DFT results

- tetragonal Y2InSn2 in P4/mbm: DFT (r2SCAN) optical dielectric constant (real part, 633 nm) 0.36, imaginary part of the relative permittivity at 633 nm 20
- tetragonal PrMnGe in P4/nmm: DFT (r2SCAN) optical dielectric constant (real part, 633 nm) 6.6, imaginary part of the relative permittivity at 633 nm 22
- orthorhombic TiPd6Au5 in Cmmm: DFT (r2SCAN) optical dielectric constant (real part, 633 nm) -11, imaginary part of the relative permittivity at 633 nm 29
- tetragonal Sc2Ag in I4/mmm: DFT (r2SCAN) optical dielectric constant (real part, 633 nm) -0.62, imaginary part of the relative permittivity at 633 nm 16
- hexagonal YNi2Si in P63/mmc: DFT (r2SCAN) optical dielectric constant (real part, 633 nm) -3.0, imaginary part of the relative permittivity at 633 nm 15
- orthorhombic Nb12Sn3As in Pmmm: DFT (r2SCAN) optical dielectric constant (real part, 633 nm) 2.9, imaginary part of the relative permittivity at 633 nm 27
- tetragonal HfMo2 in I4/mmm: DFT (r2SCAN) optical dielectric constant (real part, 633 nm) 9.0, imaginary part of the relative permittivity at 633 nm 34
- cubic Fe2WAl in Fm-3m: DFT (r2SCAN) optical dielectric constant (real part, 633 nm) 7.5, imaginary part of the relative permittivity at 633 nm 24
- cubic La5Rh3In2 in I213: DFT (r2SCAN) optical dielectric constant (real part, 633 nm) 6.0, imaginary part of the relative permittivity at 633 nm 16
- DyMgSn in I4/mmm: DFT (r2SCAN) optical dielectric constant (real part, 633 nm) 6.5, imaginary part of the relative permittivity at 633 nm 15
- Zr2IrGe in P21/m: DFT (r2SCAN) optical dielectric constant (real part, 633 nm) 1.8, imaginary part of the relative permittivity at 633 nm 19
- orthorhombic TaWB2 in Amm2: DFT (r2SCAN) optical dielectric constant (real part, 633 nm) -3.5, imaginary part of the relative permittivity at 633 nm 17